Calculated properties

Calculations on O bound to the W vacancy in WN (tungsten mononitride) (space group Pm-3m, no. 221) (O next to 3 W, host N displaced off the lattice sites, including the vacancy's formation, O taken from O2 gas, removed W referred to the pure element) with r2SCAN+rVV10 on rescaled r2SCAN geometries (remark: not checked against measurements) yield a solution energy without ZPE correction of -0.37 eV and a solution energy including r2SCAN zero-point energy of -0.33 eV. Calculations on a Hf atom (bonded to 4 N, and to 2 O of the surface) of intact adsorbed Hf(NMe2)4 on hydroxylated w-ZnO(0001) with a bridging OH coverage of 5.6 nm⁻² (coverage 0.92 per nm²) with HSE06 ΔSCF on r2SCAN+rVV10 geometries (remark: not checked against measurements; the slab has an unscreened polarization field; a bond of the surface opens; less sure for a transition metal in a compound) yield a change in hafnium 4f7/2 binding energy from Hf bound to 4 N in tetrakis(dimethylamino)hafnium gas of -1.69 eV. Calculations on Hf-site Ti (Ti<sub>Hf</sub>) in HfO<sub>2</sub> (hafnium oxide) (space group Pca2<sub>1</sub>, no. 29) (charge +1, spin 1/2, about C1 symmetry, nucleus: Hf with 7 O at 2.02 to 2.22 Å, 3.16 Å from the atom with the most spin) with DD-PBE0 on HSE06 geometries (remark: a lower, rearranged state exists; the electron may be partly the host's own) yield a spin density integrated over the atom's Voronoi cell of -0.005 electrons. With LC-ωPBE-D3(BJ)/SMD//B3LYP-D4, we obtain for the breaking of the Si-O bond in a cluster model of SiO<sub>2</sub>, Si(OH)<sub>3</sub>-OSiF<sub>3</sub>, on reaction with H<sub>3</sub>PO<sub>4</sub> in the aqueous phase (3 further explicit waters, etchant at 1 mol/L, associative path) (remark: this method missed its lab check) a Gibbs free energy of the intermediate (adduct) relative to the separated reactants at 25 °C of 26.4 kJ/mol. With a mean-field microkinetic model on optB88-vdW//rev-vdW-DF2 (worse than guessing on published processes), we obtain for Ir grown on Ir(100) by thermal ALD from (1,3-butadiene)(cyclopentadienyl)iridium followed by O<sub>2</sub> and then H<sub>2</sub> (doses: 10 Pa for 2 s then 100 Pa for 10 s then 100 Pa for 10 s, with 5 s purges) (remark: this model missed its lab check; the model has no sink for the precursor's carbon, so any that stays limits growth) a lower limit of the ALD temperature window (scanned from 50 to 400 °C) of 50 °C. With HISS, we obtain for C on O's site with added H near the interface of amorphous HfO2 on amorphous In2O3 (6.4 Å into the amorphous In2O3 from interface 1) (remark: one site in one model; shallow levels aren't counted; includes a wider rearrangement of the stack) an equilibrium charge state over the entire bandgap of amorphous In<sub>2</sub>O<sub>3</sub> of 7 e. Calculations on the B step (close-packed, with a triangular microfacet) on the Ti-ended (111) surface of TiN (space group Fm-3m) (unreconstructed, one layer high, from the vicinal (221) surface with terraces 8.6 Å wide, lowest-energy edge termination in PBEsol at midway chemical potentials, whose least coordinated atom is Ti with 3 neighbours, with 0.67 more N atoms per period than the crystal and its terraces would have) with PBEsol (remark: the same calculation in r2SCAN+rVV10 missed its lab check; the unreconstructed terrace may be unstable against steps) yield a step formation energy per period at chemical potentials midway between the elemental limits of -529 meV, a step formation energy β per unit length (chemical potentials halfway between the elemental limits) of -177.5 meV/Å, a step energy per repeat unit under Ti-rich conditions (Δμ_Ti = 0 relative to elemental Ti) of 767 meV and a step energy per repeat unit under N-rich conditions (Δμ_N = 0 relative to elemental N) of -1824 meV. Calculations on O on N's site next to interstitial H in wurtzite GaN (space group P63mc) (net spin 1 μB at charge +1 and 0 μB at charge 0, in a metastable form at charge +1) with DD-r2SCAN (remark: one charge is never the lowest (negative U); the pair isn't bound at some charges; such values missed their lab check) yield an E<sub>em</sub> for electron capture at q = +1 (vertical, if radiative) of 1.03 eV, a vertical absorption energy for exciting an electron from the defect at charge 0 to the conduction band of 3.29 eV, a vertical optical emission energy, defect to valence band, charge 0 before capture of 0.40 eV and an optical ionization energy (vertical) for hole detrapping from charge +1 of 2.66 eV. With DD-PBE0 on HSE06 geometries, we obtain for C on O's site next to La on Zr's site in HfZrO4 (space group Pc) (polar orthorhombic phase, Hf and Zr in alternate (001) planes, charge 0, spin 1/2, on the O site with 1 Hf and 2 Zr at a mean 2.11 Å, about C1 symmetry, nucleus: La with 7 O at 2.33 to 2.97 Å and 1 C at 2.53 Å, part of the defect, 2.53 Å from the atom with the most spin) (remark: the isotropic part lacks core polarization) a ¹³⁹La isotropic hyperfine coupling constant of -35.2 MHz and an anisotropic ¹³⁹La hyperfine coupling constant b (A∥ = a + 2b) of 7.31 MHz. Calculations on the reaction AlClI3* → AlI3* + Cl* on Al/Cu-terminated θ-CuAl2(101) with r2SCAN+rVV10//rev-vdW-DF2 (remark: the same calculation in rev-vdW-DF2 missed its lab check; the path may rise further; only an estimate, as no saddle converged; further bonds break past the saddle) yield an E<sub>a</sub> from the adsorbed reactant of 0.18 eV. Calculations on F bound to the Ti vacancy in N<sub>2</sub>TaTi (space group I4<sub>1</sub>/amd, no. 141) with r2SCAN+rVV10 on rescaled r2SCAN geometries (remark: not checked against measurements; the real crystal is probably full of vacancies, unlike this ideal one) yield a base-10 logarithm of the number of vacancies per host atom needed to bind half of the fluorine atoms at 100 °C of -23.1, a base-10 logarithm of the number of vacancies per host atom needed to bind half of the fluorine atoms at 400 °C of -13.0 and a base-10 logarithm of the number of vacancies per host atom needed to bind half of the fluorine atoms at 800 °C of -8.4. Calculations on Al-site Ag (Ag<sub>Al</sub>) in wurtzite aluminum nitride (net spin 2 μB at charge 0 and 1 μB at charge -1) with HSE06 (remark: such barriers missed their lab check, and real ones can be far lower) yield a Marcus hole-capture barrier, q = -1 of 0.71 eV. Calculations on the surface reaction MoF<sub>6</sub>_ad → MoF<sub>5</sub>_ad + F_ad on Si-terminated MoSi<sub>2</sub>(112) (tetragonal phase) in the presence of 19.4 coadsorbed Mo per nm² (1.24 nm² cell) with harmonic transition-state theory on optB88-vdW//rev-vdW-DF2 (remark: the same calculation in rev-vdW-DF2 missed its lab check on clean surfaces' barriers; an adsorbed state may be short-lived; may be too fast, as any rise to the separated fragments isn't counted; further bonds break past the saddle) yield a log10 of the forward rate coefficient in s⁻¹ at 200 °C of 12.5, a log10 of the forward rate coefficient in s⁻¹ at 300 °C of 12.6 and a log10 of the forward rate coefficient in s⁻¹ at 400 °C of 12.7. With BEEF-vdW on rescaled rev-vdW-DF2 geometries, we obtain for F diffusion from a deeper to a shallower site at Co/Si-terminated CoSi<sub>2</sub>(110) (1.2 F atoms/nm², from its most stable site up to 2.15 Å deep to that on the surface) (remark: not checked against measurements) a ZPE-uncorrected overall barrier of 0.20 eV. With r2SCAN molecular dynamics, we obtain for one impact of a neutral 25 eV Br atom on rearranged form of bare β-Si3N4(0001) (incident along the normal, aimed at a point 0.1 Å from the highest Si atom, on a line that passes 0.10 Å from Si 0.6 Å below the top and 1.66 Å from N at the top, slab at 0 K, depths below the host's highest atom, negative above it) (remark: one trajectory, not a mean) a kinetic energy carried by the projectile 68.2 fs into the trajectory of 1.36 eV, a kinetic energy carried by the projectile 106.8 fs into the trajectory of 0.73 eV, a kinetic energy carried by the projectile 136.5 fs into the trajectory of 2.26 eV, a kinetic energy carried by the projectile 164.2 fs into the trajectory of 2.09 eV, a kinetic energy carried by the projectile 228.3 fs into the trajectory of 0.73 eV and a kinetic energy carried by the projectile 269.9 fs into the trajectory of 0.65 eV. With LAK on r2SCAN geometries, we obtain for a Zn atom (bonded to 4 O; to 5 O without the defect; 2.17 Å from the defect) at an O vacancy (charge 0; the missing O was bonded to 1 In and 3 Zn; nearest metals Zn at 1.6 Å, In at 1.6 Å, Zn at 2.2 Å, Zn at 2.8 Å and In at 3.3 Å) in amorphous oxide of In and Zn in the atomic ratio 1:2 (remark: such values missed their lab check; a learned potential made the glass; it may ionize in a larger cell) a ⁶⁷Zn NMR quadrupolar coupling parameter C_Q of -12.5 MHz. Calculations on a Ga atom (bonded to 4 O; 2.82 Å from the defect) at interstitial H (charge +1; as a hydroxyl; nearest metals In at 2.5 Å, In at 2.6 Å, In at 2.7 Å, Ga at 2.8 Å and Ga at 2.8 Å) in amorphous oxide of In and Ga in the atomic ratio 1:1 with r2SCAN (remark: such values missed their lab check; a learned potential made the glass; includes a lasting rearrangement of the glass) yield a gallium-71 quadrupolar coupling C_Q of 15.6 MHz and an asymmetry parameter η of the electric field gradient tensor of 0.85. Calculations on Ba/Ta-codoped Hf<sub>0.5</sub>Zr<sub>0.5</sub>O<sub>2</sub> in the antipolar Pbca phase, 3.12 cation% Ba and 6.25 cation% Ta (stress-free, one quasi-random Zr15Hf14Ta2BaO64 cell) with r2SCAN (remark: not checked against measurements) yield a shortest edge length of the pseudo-cubic unit cell of 5.042 Å, a median of the three pseudocubic lattice parameters of 5.100 Å and a max(a<sub>pc</sub>, b<sub>pc</sub>, c<sub>pc</sub>) of 5.265 Å. With r2SCAN+rVV10 with HSE06 band edges, we obtain for Cd-site Pt (Pt<sub>Cd</sub>) in ordered Mg<sub>0.75</sub>Cd<sub>0.25</sub>Te (space group P-43m, no. 215) (an ordered alloy) (remark: spin-orbit coupling matters here, and is left out; less sure for a partly filled d or f shell; the host's gap may be too narrow) a charge-state transition level (0/+) referenced to the VBM of 0.71 eV, a charge-state transition level (0/+) under the CBM of 2.04 eV, a charge-state transition level (−/0) referenced to the VBM of 1.67 eV, a charge-state transition level (−/0) under the CBM of 1.08 eV, a charge-state transition level (2−/−) referenced to the VBM of 2.35 eV and a charge-state transition level (2−/−) under the CBM of 0.40 eV. Calculations on the band of the torsion of OH bonded to Hf (one mode per cell) at the reacting site after the step Hf-O-H* + TiCl4 → Hf-O-TiCl3* + HCl (earlier: HfCl4 binds at O-H and loses Cl as HCl, then H2O replaces the grafted group's Cl with OH, releasing HCl (three times)) on (101) surface of α-cristobalite SiO<sub>2</sub> with 4.9 Q³ silanols/nm² (1.6 nm² cell) with rev-vdW-DF2 (remark: such values missed their lab check in r2SCAN+rVV10; the product may have lower forms; less sure, as it couples to atoms that were held) yield a band position (harmonic approximation) of 322 1/cm. Calculations on the vacancy-Zr pair (V<sub>O</sub>–Zr<sub>La</sub>) in hexagonal lanthanum oxide (charge 0, spin 1/2, on the O site with 4 La at a mean 2.39 Å, about Cs symmetry, nucleus: La with 6 O at 2.34 to 2.78 Å, 3.76 Å from the atom with the most spin) with r2SCAN on HSE06 geometries (remark: this charge is never the stable one) yield a spin density integrated over the atom's Voronoi cell of 0.114 electrons. Calculations on Si at the coincidence-site interface formed by Ir(111) and wurtzite-type AlN(000-1) with N termination (one solute atom per 0.77 nm², matched at 4:3 surface cells, rotated by 30°, AlN strained by 1% and 1%) with RPBE (remark: not checked against measurements; an idealized interface, with no sites tried inside the AlN) yield an impurity segregation energy from substitutional solution in bulk iridium, energetically most favourable site (negative if bound) of -1.11 eV. Calculations on the etch step (*C)3Si• + CH3F(g) → (*C)3SiF + CH3(g) (the dangling bond taking F from CH3F) on H-terminated 4H-SiC(0001) (one H per surface Si atom) (0.98 nm² cell) with HSE06-D3(BJ)//r2SCAN+rVV10 (remark: not checked against measurements; on the hexagonally stacked one of this polytype's two terraces) yield an adsorption energy of the pre-reaction complex (negative if exothermic) of -0.12 eV, a net energy change from isolated reactants to isolated products of -1.68 eV, a ΔE<sub>rxn</sub> from isolated reactants to adsorbed products (before desorption) of -1.81 eV and an energy required to desorb the volatile reaction product of 0.13 eV. With B3LYP-D4/C-PCM, we obtain for the transition state in the aqueous cleavage of the Si-H bond of SiH3-H by acid hydrolysis with H3O⁺ (3 further explicit waters, etchant at 1 mol/L, direct path with no adduct; at this point: Si-O forms, Si-H breaks and 3 H transfers) a length of the Si–H bond to the leaving group of 1.706 Å, an imaginary frequency (absolute value) of 835 1/cm, a r(Si–O, forming) of 1.964 Å and an angle θ between the incipient bond and the bond to the leaving group (LG) of 177 degrees. Calculations on Hf-site Sb (Sb<sub>Hf</sub>) in zircon-type hafnium silicate (net spin 0 μB at charge +1 and 1 μB at charge 0) with r2SCAN (remark: one charge is never the lowest (negative U); such values missed their lab check) yield a ΔE<sub>rel</sub> at q = +1, initial geometry q = 0 of 1.19 eV, a Huang–Rhys factor in charge state +1, starting from the geometry of charge state 0 of 20, a ħω_eff, charge state q = +1, along the +1/0 configuration coordinate of 52 meV, a ΔE<sub>rel</sub> at q = 0, initial geometry q = +1 of 1.30 eV, a Huang–Rhys factor in charge state 0, starting from the geometry of charge state +1 of 23 and a ħω_eff, charge state q = 0, along the +1/0 configuration coordinate of 51 meV. With LDA, we obtain for a parallel bilayer of GaSe-type AlSe on HfSe2 in AbC BccB stacking (sites lettered from the bottom, anions in capitals, strained to a common lattice) (remark: not checked against measurements) a VBM energy with the top-side vacuum level set to zero of -5.547 eV and a CB edge position vs. top vacuum level of -5.226 eV. Calculations on a bilayer of GaSe-type Ga2SSe (S-Ga-Ga-Se from the bottom) on GaSe-type Ga2SSe (Se-Ga-Ga-S from the bottom) sliding from AbbA BaaB to AbbA CbbC stacking (sites lettered from the bottom, anions in capitals) with r2SCAN+rVV10 (remark: not checked against measurements; rough, as the fitted sliding curve is poor) yield a sliding barrier per unit cell out of AbbA BaaB stacking of 15.64 meV per unit cell, a sliding barrier per area (out of AbbA BaaB stacking) of 1.345 meV/Å² and an activation energy for sliding out of the AbbA CbbC stacking of 14.10 meV per unit cell. With r2SCAN on PBEsol geometries, we obtain for substitutional Cr on the Al site at the 1/2⟨110⟩ 60° dislocation in Al (aluminum) (space group Fm-3m, no. 225) (Burgers vector 1/2⟨110⟩, line along ⟨110⟩, glide plane (111), one defect per 8.5 Å of line) (remark: this method missed its lab check; relaxed with another moment than this method's) a dislocation binding energy E<sub>b</sub> (E<sub>b</sub> > 0 means attraction) of 0.04 eV. With PBEsol + harmonic transition-state theory on rescaled r2SCAN geometries and vibrations, we obtain for F migration by the interstitial mechanism in WC (space group P-6m2) (on the way F takes a site of C and pushes that atom out, in the slowest direction, within the (001) plane) (remark: not checked against measurements; a lower path may have been missed; most of the impurity would be trapped at vacancies, so a measured diffusivity would be lower) a common logarithm of the diffusion constant in m² s⁻¹ at 100 °C of -50.7, a common logarithm of the diffusion constant in m² s⁻¹ at 400 °C of -30.6, a common logarithm of the diffusion constant in m² s⁻¹ at 800 °C of -21.3, a diffusion activation energy Q (from the slope of the Arrhenius plot at 400 °C) of 3.33 eV and a base-10 logarithm of the Arrhenius prefactor for diffusion in m²/s at 400 °C of -5.7. Calculations on an O atom (bonded to 2 Ga at 1.89 to 1.99 Å, 1 Al at 1.93 Å and 1 Zn at 2.16 Å; 3.0 Å from the defect's centre; 0.9 Å into the amorphous InGaZn4O7 from the interface) at an O vacancy with added F (charge +1; 0.3 Å into the amorphous Al2O3 from the interface) in a stack of amorphous Al2O3 on amorphous InGaZn4O7 with HSE06 (remark: one small model of the interface) yield a ground-state IAO charge of O of -0.85 e. With r2SCAN+rVV10, we obtain for layered hexagonal (held flat) ZnO with Na on 4.17% of the cation sites and B on 4.17% of the cation sites (stress-free, one quasi-random Zn44Na2B2O48 cell) an effective CN of O of 3.8 and an average length of bonds to O of 1.927 Å. Calculations on Ti-site Co (Co<sub>Ti</sub>) in rutile titanium dioxide (space group P4<sub>2</sub>/mnm, no. 136) (charge 0, spin 1/2, about C1 symmetry, nucleus: Co with 6 O at 1.85 to 1.91 Å, part of the defect and with the most spin) with HSE06 (remark: transition-metal guests' couplings missed their lab check; a lower, rearranged state exists; the orbital term is left out, and may be large) yield a ⁵⁹Co principal hyperfine coupling constant (smallest in magnitude) of -15.8 MHz, a cobalt-59 hyperfine coupling tensor eigenvalue with the second-largest absolute value of 41.4 MHz, a largest-magnitude ⁵⁹Co principal HFCC A<sub>ii</sub> of -365 MHz and a core contribution to the ⁵⁹Co Fermi-contact hyperfine constant of -274 MHz.